## Pd6Sb2P (P-62m, no. 189), (10-10) slab, 6.0 Å thin film
r2SCAN+SOC results
computed bandgap: 0.0 eV

## Ta2Ti3Nb4 intermetallic (Fmmm, no. 69)
PET-MAD-S 1.6 (machine-learned potential) results
atomic volume: 18 A^3/atom

## indium niobium oxide (InNbO3), neutral V_In in a sheet, 30 atoms/cell
HISS results
remark: doubtful
E_vac − E_VBM: 6.4 eV

## lanthanum oxide (LaO2) (Immm, no. 71), (010) slab, 13.2 Å thin film
HSE results
E_vac − E_VBM: 5.7 eV

## lanthanum yttrium aluminum oxide (LaYAl2O6) (Imm2, no. 44), neutral V_Al, pure-element reservoirs, 40-atom supercell
r²SCAN results
energy of formation: 13.2 eV

## CoPtF6 (P-31c)
r²SCAN results
ΔEf: -1.8 eV per atom

## silver manganese tin sulfide (Ag2MnSnS4) (I-4, no. 82), Al_Sn, 1 out of 4
r²SCAN results
remark: doubtful
total magnetization of the cell: 0.000 μ_B
max. atomic spin moment ms: 4.219 μ_B

## TiZnGa, (11-20) film, about 8 Å thick, with Pb for the outermost Ga
GGA-PBEsol results
DOS within ~0.2 eV of EF: 0.605 states/eV per atom

## 3R-TaSe2
r2SCAN+D3(BJ) results
DOS within ~0.4 eV of EF: 0.629 states/eV per atom

## thallium tantalum fluoride (TlTaF6) (Fm-3m, no. 225), Zr_Ta, 1 out of 4
HSE results
remark: doubtful: it includes the strain energy of another functional's geometry
energy of substitution: 1.8 eV

## Nb5Cr4Al intermetallic (P4/mmm, no. 123), (110) slab, 8.8 Å thin film
r²SCAN results
DOS within ~0.2 eV of EF: 0.942 states/eV per atom

## RuPtP, (110) film, about 8 Å thick, with Ir for the outermost Pt
HISS+SOC results
work function Φ: 5.0 eV

## tantalum aluminum carbide (Ta4AlC3) (P63/mmc, no. 194), Mg_Ta (6-fold site), with 12.5% magnesium
EV93 results
DOS within ~0.4 eV of EF: 0.255 states/eV per atom

## Mn3Pt12Ga intermetallic (P4/mmm, no. 123)
GGA-PBEsol results
ΔEf: -0.3 eV per atom

## titanium vanadium oxide (TiVO4) (C2/m, no. 12)
r²SCAN results
remark: doubtful
conduction-band effective mass: 5.08 m_0

## L12 TiAl3 (Pm-3m), Cd substituting for Ti, 1 in 8
HSE results
DOS within ~0.4 eV of EF: 0.410 states/eV per atom